DFT results

Z-phase TaCrN in P4/nmm by PET-OMat-S (machine-learned potential) (remark: without LO-TO splitting) -> highest optical phonon frequency at Γ 577 1/cm
Bi3SbS2Te4 in No. 160, -2.4% isotropic strain within the (0001) plane by r2SCAN+D3(BJ) -> mean atomic volume 30.4 Å^3/atom
CsCl-type cobalt monosilicide in No. 221, -4.5% isotropic strain within the (001) plane by DFT-PBEsol -> mean atomic volume 10.4 Å^3/atom
In5Ga3Se8 in No. 156 by r2SCAN+D3(BJ) -> heat of formation -0.65 eV per atom